1. CaSn5Te6 in C2/m: r2SCAN+rVV10 rms displacement along one axis at 0 K (Ca) 0.056 Å, rms displacement along one axis at 0 K (Sn) 0.049 Å, rms displacement along one axis at 0 K (Te) 0.042 Å
2. YBiTe3 in R3m: r2SCAN+rVV10 rms displacement along one axis at 0 K (Y) 0.042 Å, rms displacement along one axis at 0 K (Bi) 0.038 Å, rms displacement along one axis at 0 K (Te) 0.040 Å
3. MgPSeS2 in C2/m: r2SCAN+rVV10 rms displacement along one axis at 0 K (Mg) 0.061 Å, rms displacement along one axis at 0 K (P) 0.046 Å, rms displacement along one axis at 0 K (Se) 0.044 Å, rms displacement along one axis at 0 K (S) 0.054 Å
4. BaMn2O(PO4)2 in C2: r2SCAN+U rms displacement along one axis at 0 K (Ba) 0.039 Å, rms displacement along one axis at 0 K (Mn) 0.042 Å, rms displacement along one axis at 0 K (P) 0.041 Å, rms displacement along one axis at 0 K (O) 0.059 Å
5. Ba3SrN2F2 in Cm: r²SCAN rms displacement along one axis at 0 K (Ba) 0.040 Å, rms displacement along one axis at 0 K (Sr) 0.043 Å, rms displacement along one axis at 0 K (N) 0.072 Å, rms displacement along one axis at 0 K (F) 0.079 Å
6. GaAlVF6 in P312: r2SCAN+U rms displacement along one axis at 0 K (Ga) 0.064 Å, rms displacement along one axis at 0 K (Al) 0.050 Å, rms displacement along one axis at 0 K (V) 0.047 Å, rms displacement along one axis at 0 K (F) 0.067 Å
7. MgCd2Te3 in Cc: r2SCAN+rVV10 rms displacement along one axis at 0 K (Mg) 0.064 Å, rms displacement along one axis at 0 K (Cd) 0.049 Å, rms displacement along one axis at 0 K (Te) 0.043 Å
8. Ba2TeSe5 in Cm: r2SCAN+rVV10 rms displacement along one axis at 0 K (Ba) 0.045 Å, rms displacement along one axis at 0 K (Te) 0.043 Å, rms displacement along one axis at 0 K (Se) 0.048 Å
9. MgMnTe2 in P-4m2: r2SCAN+rVV10 rms displacement along one axis at 0 K (Mg) 0.064 Å, rms displacement along one axis at 0 K (Mn) 0.054 Å, rms displacement along one axis at 0 K (Te) 0.045 Å
10. TlH2PO3 in Pna21: r²SCAN rms displacement along one axis at 0 K (Tl) 0.046 Å, rms displacement along one axis at 0 K (H) 0.136 Å, rms displacement along one axis at 0 K (P) 0.056 Å, rms displacement along one axis at 0 K (O) 0.079 Å
11. CuAuIn2S4 in Fmm2: r²SCAN rms displacement along one axis at 0 K (Cu) 0.056 Å, rms displacement along one axis at 0 K (Au) 0.042 Å, rms displacement along one axis at 0 K (In) 0.043 Å, rms displacement along one axis at 0 K (S) 0.053 Å
12. GaPSe2S2 in P1: r2SCAN+rVV10 rms displacement along one axis at 0 K (Ga) 0.045 Å, rms displacement along one axis at 0 K (P) 0.047 Å, rms displacement along one axis at 0 K (Se) 0.046 Å, rms displacement along one axis at 0 K (S) 0.056 Å
13. Mn3WO6 in R3: r2SCAN+U rms displacement along one axis at 0 K (Mn) 0.045 Å, rms displacement along one axis at 0 K (W) 0.028 Å, rms displacement along one axis at 0 K (O) 0.057 Å
14. RbWO(P2O7) in P21/c: r2SCAN+U rms displacement along one axis at 0 K (Rb) 0.054 Å, rms displacement along one axis at 0 K (W) 0.030 Å, rms displacement along one axis at 0 K (P) 0.040 Å, rms displacement along one axis at 0 K (O) 0.062 Å
15. AsO2 in P-1: r2SCAN+rVV10 rms displacement along one axis at 0 K (As) 0.038 Å, rms displacement along one axis at 0 K (O) 0.059 Å
16. LiVO2(TeO3) in P212121: r²SCAN rms displacement along one axis at 0 K (Li) 0.091 Å, rms displacement along one axis at 0 K (V) 0.040 Å, rms displacement along one axis at 0 K (Te) 0.034 Å, rms displacement along one axis at 0 K (O) 0.063 Å
17. AgCuHgSiS4 in I-4: r²SCAN rms displacement along one axis at 0 K (Ag) 0.054 Å, rms displacement along one axis at 0 K (Cu) 0.055 Å, rms displacement along one axis at 0 K (Hg) 0.046 Å, rms displacement along one axis at 0 K (Si) 0.048 Å, rms displacement along one axis at 0 K (S) 0.052 Å
18. LiBaAgGeS4 in I-4: r²SCAN rms displacement along one axis at 0 K (Li) 0.097 Å, rms displacement along one axis at 0 K (Ag) 0.055 Å, rms displacement along one axis at 0 K (Ba) 0.041 Å, rms displacement along one axis at 0 K (Ge) 0.041 Å, rms displacement along one axis at 0 K (S) 0.055 Å
19. Cd4Te3S in Pmm2: r2SCAN+rVV10 rms displacement along one axis at 0 K (Cd) 0.049 Å, rms displacement along one axis at 0 K (Te) 0.043 Å, rms displacement along one axis at 0 K (S) 0.055 Å
20. BaAl2SiS6 in P1: r²SCAN rms displacement along one axis at 0 K (Ba) 0.049 Å, rms displacement along one axis at 0 K (Al) 0.052 Å, rms displacement along one axis at 0 K (Si) 0.049 Å, rms displacement along one axis at 0 K (S) 0.055 Å
21. PbYCuS3 in Pnma: r²SCAN rms displacement along one axis at 0 K (Pb) 0.046 Å, rms displacement along one axis at 0 K (Y) 0.040 Å, rms displacement along one axis at 0 K (Cu) 0.052 Å, rms displacement along one axis at 0 K (S) 0.052 Å
22. Cu2ZnSiSe2S2 in Fmm2: r²SCAN rms displacement along one axis at 0 K (Cu) 0.052 Å, rms displacement along one axis at 0 K (Zn) 0.049 Å, rms displacement along one axis at 0 K (Si) 0.048 Å, rms displacement along one axis at 0 K (Se) 0.041 Å, rms displacement along one axis at 0 K (S) 0.049 Å
23. Ag2CdGeTe2Se2 in Fmm2: r2SCAN+rVV10 rms displacement along one axis at 0 K (Ag) 0.058 Å, rms displacement along one axis at 0 K (Cd) 0.051 Å, rms displacement along one axis at 0 K (Ge) 0.044 Å, rms displacement along one axis at 0 K (Te) 0.045 Å, rms displacement along one axis at 0 K (Se) 0.048 Å
24. La(SeO4)F in C2/m: r²SCAN rms displacement along one axis at 0 K (La) 0.035 Å, rms displacement along one axis at 0 K (Se) 0.038 Å, rms displacement along one axis at 0 K (O) 0.070 Å, rms displacement along one axis at 0 K (F) 0.077 Å
25. Ag2In2Se3S in C2: r2SCAN+rVV10 rms displacement along one axis at 0 K (Ag) 0.058 Å, rms displacement along one axis at 0 K (In) 0.044 Å, rms displacement along one axis at 0 K (Se) 0.047 Å, rms displacement along one axis at 0 K (S) 0.056 Å
26. TlCd(NO2)3 in R3: r²SCAN rms displacement along one axis at 0 K (Tl) 0.049 Å, rms displacement along one axis at 0 K (Cd) 0.042 Å, rms displacement along one axis at 0 K (N) 0.066 Å, rms displacement along one axis at 0 K (O) 0.078 Å
27. MgHgSe2 in Cm: r2SCAN+rVV10 rms displacement along one axis at 0 K (Mg) 0.063 Å, rms displacement along one axis at 0 K (Hg) 0.045 Å, rms displacement along one axis at 0 K (Se) 0.046 Å
28. BaAgAuGeSe4 in C2: r2SCAN+rVV10 rms displacement along one axis at 0 K (Ag) 0.055 Å, rms displacement along one axis at 0 K (Ba) 0.045 Å, rms displacement along one axis at 0 K (Au) 0.043 Å, rms displacement along one axis at 0 K (Ge) 0.043 Å, rms displacement along one axis at 0 K (Se) 0.047 Å
29. AgIn2PSe2 in I-4m2: r2SCAN+rVV10 rms displacement along one axis at 0 K (Ag) 0.060 Å, rms displacement along one axis at 0 K (In) 0.043 Å, rms displacement along one axis at 0 K (P) 0.051 Å, rms displacement along one axis at 0 K (Se) 0.048 Å
30. CdSnSbAs in Cc: r2SCAN+rVV10 rms displacement along one axis at 0 K (Cd) 0.048 Å, rms displacement along one axis at 0 K (Sn) 0.041 Å, rms displacement along one axis at 0 K (Sb) 0.041 Å, rms displacement along one axis at 0 K (As) 0.045 Å
31. HfVSi2O7 in C2: r2SCAN+U rms displacement along one axis at 0 K (Hf) 0.028 Å, rms displacement along one axis at 0 K (V) 0.041 Å, rms displacement along one axis at 0 K (Si) 0.039 Å, rms displacement along one axis at 0 K (O) 0.056 Å
32. Cu2InAlSe2S2 in C2: r²SCAN rms displacement along one axis at 0 K (Cu) 0.055 Å, rms displacement along one axis at 0 K (In) 0.041 Å, rms displacement along one axis at 0 K (Al) 0.052 Å, rms displacement along one axis at 0 K (Se) 0.042 Å, rms displacement along one axis at 0 K (S) 0.051 Å